{"formula": "H3PO4-induced splitting of Al(OH)2(H2O)-AsH2 (AlAs model cluster) at its Al–As bond under aqueous conditions", "case": "3 further explicit waters, etchant at 1 mol/L, a path on which the metal first binds the new group", "xc": "r2SCAN-D4/SMD//B3LYP-D4", "remark": "this method missed its lab check; includes the metal's uptake of water; the metal may hold too few waters", "G(reactant complex) − G(separated reactants) at 25 °C [kJ/mol]": -30.2, "G(TS1) − G(separated reactants) for Al–O formation at 25 °C [kJ/mol]": 4.5, "free energy of intermediate 1 (bond not yet cleaved, new ligand other than water bound to the metal) at 25 °C with respect to the separated reactants [kJ/mol]": -3.3, "G(TS2, 2 H transfers) − G(separated reactants) at 25 °C [kJ/mol]": -6.8, "relative Gibbs energy ΔG of INT2 (bond uncleaved, incoming non-water group bound to the metal, 25 °C, separated reactants as zero) [kJ/mol]": -56.5, "free energy of the third activated complex (H transfer) relative to the sum of the individual reactant free energies at 25 °C [kJ/mol]": -17.8}
{"formula": "dissociation step *CC(CF3)O → *CF3CO + *C on the (100) facet of Rh", "xc": "harmonic transition-state theory on r2SCAN+rVV10//rev-vdW-DF2", "remark": "the same calculation in rev-vdW-DF2 missed its lab check on barriers", "log10 of the rate constant of the forward reaction in s⁻¹ at 200 °C": 5.6, "log10 of the rate constant of the forward reaction in s⁻¹ at 300 °C": 6.9, "log10 of the rate constant of the forward reaction in s⁻¹ at 400 °C": 7.8, "log10 kb (s⁻¹ per site, unit coverages) at 300 °C": -5.2}
{"formula": "bare GaP(110)", "case": "etch step *PH2 + *PH → *P + PH3(g) (PH3 forming from PH2 and a neighbouring PH; once the site has reacted with 3 HBr), 1.25 nm² cell", "xc": "r2SCAN+rVV10", "remark": "not checked against measurements; other bonds change too; the initial surface may have a lower form", "reaction energy (to the separated products, at the best site found) [eV]": 0.81}
{"formula": "rutile TiO2", "sg": "P42/mnm", "case": "Au on Ti's site, net spin 1 μB at charge -2 and 0 μB at charge -3, in a metastable form at charge -2", "xc": "r2SCAN meta-GGA", "remark": "depends on the cell's size; a lower state was found; such energies were too low in their lab check", "Franck-Condon photoionization energy for electron release from charge -3 [eV]": 1.12}
{"formula": "loss of F from SiF4* giving SiF3* + F* on Si-terminated MnP-type RhSi(011), axes b < a < c, pre-dosed with 15.2 Si per nm²", "case": "1.58 nm² cell", "xc": "rev-vdW-DF2", "remark": "this method missed its lab check on clean surfaces' barriers; it binds differently on the clean surface", "ΔETS relative to the clean surface (gas-phase reference for both) [eV]": 0.12}
{"formula": "monoclinic HfO2", "sg": "P21/c", "case": "La on Hf's site next to interstitial Cu, charge +1, spin 1/2, about C1 symmetry, nucleus: O with 1 Cu at 1.91 Å, 2 Hf at 2.14 to 2.15 Å and 1 La at 2.42 Å, 1.91 Å from the atom with the most spin", "xc": "DD-PBE0 on HSE06 geometries", "isotropic hyperfine parameter a for ¹⁷O [MHz]": -29.0, "anisotropic part b of the ¹⁷O hyperfine interaction (A∥ = a_iso + 2b) [MHz]": -16.9, "spin density integrated over the atom's Voronoi cell [electrons]": 0.094}
{"formula": "interstitial Nb in amorphous TiB2", "case": "relaxed from the largest voids, mean over sites", "xc": "RPBE on r2SCAN geometries", "remark": "the same calculation in r2SCAN missed its lab check; a learned potential made the glass; the glass settled further at some sites; an estimate, as the glass settled further at some sites; single hops understate the barrier to diffusion", "saddle-point energy of the lowest-barrier hop relative to bulk Nb [eV]": 1.57}
{"formula": "near-interface hydrogen interstitial in HfO2/SiO2/strained Si0.75Ge0.25(001) (lattice-matched in plane to Si)", "case": "0.3 Å into the amorphous SiO2 from interface 4, the lower (001) face of Si0.75Ge0.25 against SiO2, bonded to 1 O at charge +1, bonded to 1 Si at charge -1", "xc": "HSE06 hybrid DFT", "remark": "one site in one model; not converged with the cell's size; its depth differs with its charge; this method missed its lab check; includes rebonding", "offset ΔQ of the potential energy minima in the configuration coordinate diagram, +1/-1 [amu^½ Å]": 23.0}
{"formula": "[Ce(C2H5O7P2)(H2O)6](aq)", "case": "dodecahedral, doublet, ligand bound by 2 phosphoryl O, protonated at alcohol O and phosphoryl O; ligand, in any protonation state: 1-hydroxyethane-1,1-diphosphonate", "xc": "B3LYP-D4/C-PCM with 12 explicit outer waters", "average bond distance between Ce and the phosphoryl O of the ligand [Å]": 2.401, "mean Ce–O(aqua) distance [Å]": 2.623, "number of H-bonds donated by the solute to the outer waters": 9, "hydrogen-bond number NHB (donor: outer waters, acceptor: solute)": 9}
{"formula": "reaction Ru(chd)(CO)3* → Ru(cyclo[CH2CHCHCHCHCH])(CO)3* + H* on Al-terminated RuAl(100) precovered with 1.9 CH3CH(CH2)CH3 per nm²", "case": "1.61 nm² cell, chd: 1,3-cyclohexadiene", "xc": "RPBE//rev-vdW-DF2", "remark": "it binds differently on the clean surface", "ΔETS relative to the clean surface (gas-phase reference for both) [eV]": 0.81}
{"formula": "InGaZnO4 in a low-density amorphous state at 4.75 g/cm³", "case": "O atom (bonded to 1 Ga and 2 Zn; 3.09 Å from the defect) at two interstitial H from a split H2 (charge 0; as one H on metal and a hydroxyl; the metals nearest to either H are Zn at 1.6 Å, Ga at 2.5 Å, Zn at 2.5 Å, Ga at 3.2 Å and In at 3.7 Å)", "xc": "LAK on r2SCAN geometries", "remark": "such values missed their lab check; a learned potential made the glass", "C_Q (e²qQ/h) of ¹⁷O [MHz]": 4.33}
{"formula": "substitutional Cu on an In site near the amorphous HfO2/amorphous In3GaZn2O8 interface", "case": "0.6 Å into the amorphous In3GaZn2O8 from interface 2, at a site bonded to 6 O", "xc": "TASK", "remark": "one site in one model; not converged with the cell's size", "effective correlation energy U for defect charge q = -1 [eV]": 1.92}